Computed values

crystal  space group  system  functional  remark  result
V8Au2AlSiB4  Imm2, No. 44  -  r2SCAN meta-GGA  -  average distance between Si and its 12 nearest neighbours 2.789 Å
MgLaAgSi2(100)  I-4m2, No. 119  6.4 Å thick film  r²SCAN+SOC  -  surface energy 1.28 J/m^2
RbTlS5  Cm, No. 8  neutral Tl vacancy, 28-atom supercell, elemental reference states  r²SCAN+D3(BJ)-ATM  -  energy of formation 1.68 eV
BaInP  P4/nmm, No. 129  -  AM05  -  density of states within about 0.4 eV of the Fermi energy 0.291 states/eV per atom
In2B5N7  Cm, No. 8  Cd on the In site (site 2 of 2), 16.7% Cd substitution  HSE06 hybrid DFT  doubtful  total magnetic moment per cell 0.000 μB; max. atomic spin moment ms 0.148 μB
PdAuAl4  P4/mmm  (101) surface, 6.9 Å film  optB88-vdW  -  density of states within about 0.2 eV of the Fermi energy 0.535 states/eV per atom
W2MoN3  P1, No. 1  neutral Mo vacancy, supercell of 36 atoms  DFT (PBEsol)  -  density of states within about 0.4 eV of the Fermi energy 0.443 states/eV per atom
ScBi2SbTe6  Pm, No. 6  2D sheet, number of layers: 2  MGGAC  doubtful  E_vac − E_CBM 4.81 eV
Al5GaAsP5  R3, No. 146  -  B1WC  -  lowest photon energy hν with α ≥ 10 μm⁻¹ 3.857 eV; optical reflectivity at a wavelength of 589 nm 24.53 %; index of refraction n for 589 nm light 2.963; extinction coefficient κ (λ = 589 nm) 0.000; index of refraction n for 193 nm light 2.056; extinction coefficient κ (λ = 193 nm) 3.034
Mg16C16GeN31  R3m, No. 160  -  AM05  -  max. atomic spin moment ms 0.279 μB
Cu2SiSSe2  Cmc21, No. 36  -  HSE06 hybrid DFT  -  unit-cell parameter a 11.52 Å; lattice parameter b 6.636 Å; lattice constant c 6.221 Å; theoretical density 4.821 g/cm^3; ⟨dNN⟩ 2.249 Å; average distance between Cu and its 4 nearest neighbours 2.410 Å
Ir2Rh  -  (001) thin film, thickness ≈ 11 Å  HSEsol  -  calculated band gap Eg 0.00 eV